According to r²SCAN, Sc2Fe3Ir (space group No. 194) has a largest atom-resolved magnetic moment of 2.70 μ_B, a saturation magnetization of 0.82 T, an absolute value of the spin polarization at EF of 10 % and an E(lowest non-FM order) − E(FM) of 52 meV per magnetic atom.
At the rev-vdW-DF2 level, Bi2SeS2 (space group No. 62) shows a density of 7.14 g cm⁻³ and an energy relative to competing phases of 9 meV/atom.
According to HSE, Mg2Ge2As3P (space group C2) has a theoretical minimum direct band gap of 1.77 eV and a theoretical SOC-corrected band gap of 1.73 eV.
At the r2SCAN+U+rVV10 level, Mn7Sb10O18Cl8 (space group No. 2) shows a formation enthalpy of -1.6 eV atom⁻¹.